First-principles data

WC run on InAlLi2Te4 (space group #82) (remark: doubtful: it includes the strain energy of another functional's geometry) finished: mixing enthalpy with respect to I-42d LiInTe2 and I-42d LiAlTe2 = -0.878 meV per atom